HNEtMe adsorbed on bare Ir(111), 0.98 intact molecules per nm²; rev-vdW-DF2; shortest bond from adsorbate N to surface Ir 2.21 Å